Calculated properties

Q: What does rev-vdW-DF2 give for 1T-niobium diselenide?
A: The mean surface energy of the equilibrium morphology is 0.35 J m⁻², the area fraction of the dominant facet family in the Wulff shape is 42 %, the flatness of the Wulff construction is 2.15, the crystal elongation from the Wulff construction is 1, the sphericity of the Wulff shape is 0.84 and the ΔE_f (5 nm particle) is -0.778 eV/atom.

When Ni2P (hexagonal, P-62m) is measured, the density is 7.33 g/cm³ (theoretical density).
Q: What does r2SCAN give for dinickel phosphide (Ni2P) [Fm-3m, no. 225]?
A: The ρ is 7.00 g/cm^3, the formation energy with respect to competing phases is -33 meV/atom, the cohesive energy per atom is 4.75 eV/atom and the total density of states (TDOS) at E_F is 0.76 per eV per atom.

Task: estimate the the study of doping limits (r2SCAN, against HSE06's band edges) result for Cu2 Si1 Te3 [Cc, no. 9].
Answer: lowest Fermi level attainable by p-type doping, referenced to the VBM -0.70 eV and E_C − E_F at the n-type doping limit 0.52 eV

Q: What does r2SCANh give for O48 Sb16 Te1 W7 [P1, no. 1]?
A: The net magnetization is 0.00 μ_B/atom.

Q: What does r2SCAN give for Al1 Ba1 O6 Pb1 Ta1 [F-43m, no. 216]?
A: The cell volume per atom is 12.4 Å³ per atom.

Q: What does RPBE give for an orthorhombic dicobalt phosphide(210) slab?
A: The N adsorption energy (RPBE) is -0.21 eV.

Task: estimate the the study of adsorption in HSE06+D4 (starting from r2SCAN's structures) result for an Al1 Sb1 Te1 Zn1(11-20) slab [R3m, no. 160] (slab: large).
Answer: ΔE_ads(NH3) at the HSE06-D4 level -1.60 eV

Task: estimate the HSEsol result for Ca1 F2 La1 O4 Ta1 [P-1, no. 2].
Answer: ΔE_f -3.63 eV/atom

Q: What does HSE06 give for elpasolite Cs2NaBiBr6?
A: The calculated band gap E_g is 3.87 eV.

Q: What does r2SCAN give for a neutral ruthenium vacancy in Cl6 Mg2 Ru1 [C2/m, no. 12] (remark: unsure)?
A: The ΔM_tot per vacancy is 0.00 Bohr magnetons.

Q: What does r2SCAN give for the (110) surface of Cr2RhO6 [P42/mnm]?
A: The surface energy σ is 1.24 J m⁻².

Task: estimate the r2SCANh result for Gd2 Mg1 O6 Zr1 [P21/c, no. 14].
Answer: calculated direct band gap 6.01 eV, ρ 7.04 g/cm^3 and formation energy with respect to competing phases 31 meV/atom

Q: What does r2SCAN give for Ce6 O15 U1 [P3m1, no. 156]?
A: The bulk modulus B is 162 GPa.

Q: What does r2SCAN give for Ba2 O6 Pb1 Ti1 [Pc, no. 7]?
A: The bulk modulus B is 109 GPa.

Q: What does r2SCAN+rVV10 give for an Al2 Cs1 Sb1 Te2(110) slab [P-4m2, no. 115]?
A: The surface energy σ is 0.48 J m⁻².

Task: estimate the r2SCAN result for a C13 Ti3 W10(12-30) slab [P-6, no. 174].
Answer: surface energy σ 3.04 J m⁻²